## Zr4NiSi in P4/mcc
r2SCAN results
magnetic moment per atom: 0.11 μB/atom

## α-Hg3S2Cl2
HSE06 results
magnetic moment per atom: 0.00 μB/atom

## PdCl2 in Pnnm
r2SCAN results
magnetic moment per atom: 0.00 μB/atom

## Hf3Pt3Sb4 in I-43d
r2SCAN results
magnetic moment per atom: 0.00 μB/atom

## SnNaF3 in R3c
PBEsol results
magnetic moment per atom: 0.00 μB/atom

## PtRa in Pm-3m
PBE results
magnetic moment per atom: 0.00 μB/atom

## LuAlF6 in P42/mcm
r2SCAN results
magnetic moment per atom: 0.00 μB/atom

## SiCH2Br2 in Cc
r2SCAN+rVV10 results
magnetic moment per atom: 0.00 μB/atom